Crystal & Space group & Case & Theory & Remark & Result \\
\hline
Ag25Ge2 & R-3m & dopants on mutually distant sites & rSCAN & doubtful & density of states within about 0.4 eV of the Fermi level 0.225 states/eV per atom \\
Sc3Zr3FeBi2 & P-62m & tungsten dopant on a zirconium site (W_Zr), x_W = 11.1% & r2SCAN & doubtful: the cells may differ in a second way, such as a distortion that only some of them made, so their differences needn't come from the stated change & density of states within about 0.4 eV of the Fermi level 0.909 states/eV per atom \\
Pt4AuSn & P2_1/m & - & LDA & - & density of states within about 0.4 eV of the Fermi level 0.566 states/eV per atom \\
K2NbRuO6 & Fm-3m & neutral oxygen monovacancy (V_O), periodic cell with 30 atoms & PBEsol & - & density of states within about 0.4 eV of the Fermi level 0.483 states/eV per atom \\
ordered Ba0.5Sr0.5AgZn & P-3m1 & - & HSE06 & - & density of states within about 0.4 eV of the Fermi level 0.583 states/eV per atom \\
Mg6Ga5N & R-3c & silicon dopant on a gallium site (Si_Ga) (10-fold site), 1/10 substitution & WC & - & density of states within about 0.4 eV of the Fermi level 0.289 states/eV per atom \\
VMo7 & P4/mmm & tantalum dopant on a vanadium site (Ta_V), 1/4 substitution & HSE06 & - & density of states within about 0.4 eV of the Fermi level 0.402 states/eV per atom \\
Ti4Co & I4/m & iridium dopant on a cobalt site (Ir_Co), 1/5 substitution & HSEsol & - & density of states within about 0.4 eV of the Fermi level 0.809 states/eV per atom \\
Co3AgCu2 & Pm & - & r2SCAN+rVV10 & - & density of states within about 0.4 eV of the Fermi level 0.659 states/eV per atom; spin polarisation near the Fermi level -58.19 %; largest spin moment on one atom 1.988 μB \\
Ba2Pt3AgSn4 & P-4m2 & - & HISS & - & density of states within about 0.4 eV of the Fermi level 0.377 states/eV per atom \\
Zn3GaO4 & I-42m & neutral oxygen monovacancy (V_O), periodic cell with 32 atoms & HISS & - & density of states within about 0.4 eV of the Fermi level 0.070 states/eV per atom \\
Pd5Se4 & P2_1/c & sulfur dopant on a selenium site (S_Se) (site 1 of 2), 1/16 substitution & HSE06 & - & density of states within about 0.4 eV of the Fermi level 0.344 states/eV per atom \\
YRh2PtB & P2/m & lanthanum dopant on an yttrium site (La_Y), 1/6 substitution & r2SCAN & - & density of states within about 0.4 eV of the Fermi level 0.140 states/eV per atom \\
Cu2Co2TiSnSe8 & C2/m & - & PBEsol & - & density of states within about 0.4 eV of the Fermi level 0.481 states/eV per atom \\
PtB & R-3m & - & HSEsol & - & density of states within about 0.4 eV of the Fermi level 0.145 states/eV per atom \\
Zr2Fe3Ge & P6_3/mmc & - & HSE06 & doubtful: the cells may be in different spin or electronic states, so their differences needn't come from the stated change & density of states within about 0.4 eV of the Fermi level 0.510 states/eV per atom; spin polarisation near the Fermi level -28.04 %; largest spin moment on one atom 3.014 μB \\